DFT results

[r2SCAN] Ag6Cu3F14 (#143): magnetic moment = 0.22 μB per atom
[r²SCAN+rVV10] Fr4AmO4 (#12): magnetic moment = 0.56 μB per atom
[r2SCAN] Fe3Ni4Pt4 (Immm): magnetic moment = 1.27 μB per atom
[r2SCAN] Sr2YNpO6 (#14): magnetic moment = 0.00 μB per atom
[r²SCAN+U] Sr4MnF10 (#87): magnetic moment = 0.33 μB per atom
[r2SCAN] LaFe2Si (#166): magnetic moment = 0.00 μB per atom
[r2SCAN] TiWMnFe (#216): magnetic moment = 0.00 μB per atom
[r2SCAN] SrCrN2 (#14): magnetic moment = 0.00 μB per atom
[r²SCAN+U] NaBiCoF6 (P-31c): magnetic moment = 0.00 μB per atom
[r2SCAN] V5Cr5Ge6 (#8): magnetic moment = 0.04 μB per atom
[r2SCAN] VCrRuGa (F-43m): magnetic moment = 0.49 μB per atom
[r2SCAN] Ba6RhIn2 (P21/c): magnetic moment = 0.33 μB per atom
[r2SCAN] CdPtRh2O6 (#65): magnetic moment = 0.15 μB per atom
[r²SCAN+U+rVV10] Cs3TlCo2Br8 (#164): magnetic moment = 0.00 μB per atom
[r2SCAN] ScHfCu2 (#123): magnetic moment = 0.09 μB per atom
[r2SCAN] Mn2VAl (#123): magnetic moment = 1.00 μB per atom; vs expt.: Mn2VAl (L2_1 Heusler, Fm-3m): saturation moment per atom = 0.5 μB